| Formula | Symmetry | Functional | Elastic stiffness C44 [GPa] | Elastic stiffness C55 [GPa] | Elastic stiffness C66 [GPa] | Elastic stiffness C15 [GPa] | Elastic stiffness C25 [GPa] | Elastic stiffness C35 [GPa] |
|---|---|---|---|---|---|---|---|---|
| monoclinic CoNi4O8 | C2/m | r²SCAN+U | 49.1 | 45.8 | 114 | 3.4 | -3.8 | 1.2 |